gaseous Ag(PMe3) (name: (trimethylphosphine)silver) was studied in ωB97M-V//ωB97X-D3(BJ), where its Ag 5s character of the orbital vacated on vertical ionization equals 76 %, its P 3p character of the orbital vacated on vertical ionization equals 7 %, its P 3s character of the orbital vacated on vertical ionization equals 6 %, its vacated-MO fraction outside the free atoms' occupied AO shells (vertical ionization) equals 7 % and its RMS radius of the orbital vacated by vertical ionization equals 2.2 Å.